First-principles data

* Au<sub>2</sub>RhSc (P4/mmm), neutral gold antisite on the scandium site, 32-atom simulation cell: PBEsol density of states within about 0.4 eV of the Fermi level 0.297 states/eV per atom
* Zn<sub>3</sub>Mg<sub>2</sub>SSe<sub>4</sub> (R3m), bismuth-on-magnesium substitution (site 2 of 2), 1 out of 8: r2SCAN net spin moment of the cell 1 μB, largest spin moment on one atom 0.322 μB
* FeBa<sub>3</sub>N<sub>3</sub> (P6<sub>3</sub>/m), oxygen-on-nitrogen substitution, 1 out of 12: PBEsol lattice constant a 7.907 Å, lattice constant c 5.513 Å, mean distance from the doped site to its nearest neighbour 1.838 Å, change in volume per atom -0.543 %
* V2AuS4 (Imm2), (110) surface, 15.3 Å film: PBEsol work function 4.77 eV
* LiHZnCO4 (Pmn21): DD-RSH-CAM calculated widest gap near the Fermi level 9.010 eV, calculated gap between filled and empty levels 9.010 eV
* BaAs2P (C2/m), S substituting for P, 1 in 8: PBEsol calculated gap between filled and empty levels 0.000 eV
* ordered GeS<sub>0.5</sub>Se<sub>0.5</sub> (P3m1), arsenic-on-selenium substitution, 1 out of 9: r2SCAN+rVV10 (remark: doubtful: it includes the strain energy of another functional's geometry) substitution energy 0.53 eV
* BeNaP (P-6m2): PBEsol elastic constant C13 5.51 GPa, elastic constant C33 73.93 GPa, elastic constant C44 13.47 GPa, Poisson's ratio (Hill average) 0.233
* ThCr2Si2-type Co<sub>2</sub>NpSi<sub>2</sub>, arsenic-on-silicon substitution, 1 out of 10: MACE-MPA-0 (machine-learned potential) (remark: not the ground state) substitution energy -0.10 eV
* BiCu<sub>2</sub>LaO<sub>2</sub>Te<sub>2</sub> (P4mm), neutral tellurium antisite on the copper site, 32 atoms per supercell, pure elements as reference: PBEsol formation energy 2.05 eV
* K<sub>2</sub>P<sub>2</sub>O<sub>5</sub>F<sub>2</sub> (C2/c), cesium-on-potassium substitution, 1 out of 8: PBEsol (remark: doubtful: the cell isn't fully relaxed) substitution energy 0.11 eV
* Ti5Pd3 (P4/mmm), (110) surface, 8.2 Å film: r2SCAN surface energy 2.01 J/m2
* Si3Ge2C3 (C2): PET-OMAD-S+D3(BJ) (machine-learned potential) shear modulus (Hill average) 112.7 GPa, Young's modulus (Hill average) 273.2 GPa, energy of mixing from Si5C3 and Ge5C3 in the I-42m structure 37.34 meV/atom, Poisson's ratio (Hill average) 0.212, Vickers hardness (empirical estimate) 17.01 GPa, longitudinal speed of sound in a polycrystal 8.497 km/s
* barite (barium sulfate), (001) surface, 10.7 Å slab: HSE12 ionization potential 8.14 eV
* FeNaFr<sub>2</sub>Cl<sub>6</sub> (Fm-3m), (110) surface, 11.0 Å slab: HSE06 ionization potential 7.43 eV
* AlOsMoLi (F-43m), (110) surface, 6.4 Å slab: HSEsol density of states within about 0.2 eV of the Fermi level 0.574 states/eV per atom
* Ag2ZnSnTe4 (I-42m), Cu substituting for Zn, 1 in 4: r2SCAN substitution energy 0.85 eV
* CaRhSiN (P4/nmm), (100) surface, 5.8 Å film: r2SCAN surface energy 1.56 J/m2
* VLiSe<sub>2</sub> (R3m), iron-on-vanadium substitution, 1 out of 7: PBEsol net spin moment of the cell 3 μB, largest spin moment on one atom 3.032 μB
* NiCs<sub>2</sub>P<sub>2</sub>S<sub>6</sub> (P2<sub>1</sub>/c), neutral phosphorus antisite on the nickel site, 44-atom simulation cell: r2SCAN+rVV10 net spin moment of the cell 5 μB, largest spin moment on one atom 1.461 μB
* Zr5Ni2 (P-1), neutral Ni-on-Zr antisite (site 3 of 3), 28-atom cell, Zr-rich: PBEsol formation energy 0.82 eV
* GaCa<sub>2</sub>Sr (P4/mmm): PBEsol calculated band gap 0.00 eV
* Mo<sub>3</sub>Ta<sub>4</sub> (C2/m), (001) surface, 14.1 Å slab: r2SCAN mean distance to the nearest neighbour 2.696 Å, distance between the film's outermost nuclei 12.88 Å, shortest distance between two atoms 2.602 Å
* orthorhombic silicon disulfide (Ibam), iodine-on-sulfur substitution, 1 out of 24: LDA net spin moment of the cell 1 μB, largest spin moment on one atom 0.119 μB
* YAgAl4Ge2 (R-3m): PBEsol formation energy -0.30 eV/atom
* Ge3SiC (C2/m), neutral C-on-Si antisite, 30-atom cell: AM05 density of states within about 0.4 eV of the Fermi level 0.091 states/eV per atom
* In<sub>3</sub>Ni<sub>2</sub> (P-3m1), titanium-on-indium substitution (11-fold site), 1 out of 18: r2SCAN density of states within about 0.4 eV of the Fermi level 0.361 states/eV per atom
* chalcopyrite copper gallium selenide, iron-on-gallium substitution, 1 out of 8: r2SCAN+rVV10 substitution energy 1.04 eV
* Ni<sub>4</sub>Pt<sub>5</sub>Co<sub>4</sub> (I4/m): MACE-MPA-0 (machine-learned potential) volume 13.0 Å³/atom
* Al<sub>5</sub>PdY (P4/mmm), neutral nitrogen at an interstitial site, 28-atom simulation cell: r2SCAN largest shift of a host atom 0.525 Å
* BiCdSb (P3m1), (11-20) surface, 6.4 Å slab: PBEsol surface energy 0.44 J/m2
* PtY<sub>3</sub>Mg<sub>3</sub>Si<sub>2</sub> (P-62m), (10-10) surface, 18.6 Å slab: PET-OMat-S (machine-learned potential) surface energy 1.20 J/m2